formula & space group & theory & density of states within about 0.4 eV of the Fermi level [states/eV per atom] & spin polarisation near the Fermi level [%] & largest spin moment on one atom [μB] \\
\hline
hexagonal Mn$_{3}$Fe$_{3}$Sn$_{2}$ & P$\bar{6}$m2 & DFT-LDA & 0.982 & 14.49 & 1.879 \\